Calculated properties

| Crystal | Space group | Method | Conduction-band effective mass [m₀] |
|---|---|---|---|
| monoclinic BaCuSbSe<sub>3</sub> | P2<sub>1</sub>/m | r²SCAN | 0.33 |
| orthorhombic Li<sub>2</sub>MnBr<sub>4</sub> | Cmmm | r2SCAN+U | 1.99 |